Q: What does r²SCAN give for Pd$_{2}$Pt$_{3}$In$_{2}$ (space group C2/m)?
A: The mean atomic volume is 16.4 Å^3/atom.

Q: What does r²SCAN give for Na$_{3}$RhF$_{6}$ (space group P2$_{1}$/c)?
A: The mean atomic volume is 12.5 Å^3/atom.

Task: estimate the r²SCAN result for Hf2Ru5GeB2 (space group P4/mbm).
Answer: mean atomic volume 13.2 Å^3/atom

Q: What does r²SCAN give for Pd$_{15}$PtIn$_{4}$ (space group P4/mmm)?
A: The mean atomic volume is 15.8 Å^3/atom.

Task: estimate the r²SCAN result for Hf$_{3}$Al$_{2}$N (space group P4$_{1}$32).
Answer: mean atomic volume 16.1 Å^3/atom

Q: What does r2SCAN+rVV10 give for C$_{8}$H$_{6}$AgF$_{6}$N$_{4}$P (space group Fdd2)?
A: The mean atomic volume is 10.8 Å^3/atom.

Q: What does r2SCAN+rVV10 give for Rb2Ni3Se4 (space group Fmmm)?
A: The mean atomic volume is 24.0 Å^3/atom.

Q: What does r²SCAN give for TiTaSi2P2 (space group P4mm)?
A: The mean atomic volume is 14.9 Å^3/atom.

Q: What does r²SCAN give for Y2NiIn2Sn4 (space group Cmmm)?
A: The mean atomic volume is 24.1 Å^3/atom.

Task: estimate the r2SCAN+U result for BaZnNiF$_{7}$ (space group P2$_{1}$/c).
Answer: mean atomic volume 12.7 Å^3/atom

Q: What does r2SCAN+rVV10 give for C$_{9}$H$_{6}$Cl$_{3}$NO (space group P2$_{1}$/c)?
A: The mean atomic volume is 12.1 Å^3/atom.

Q: What does r²SCAN give for Sc$_{5}$Sn$_{2}$Bi (space group I4/mcm)?
A: The mean atomic volume is 23.9 Å^3/atom.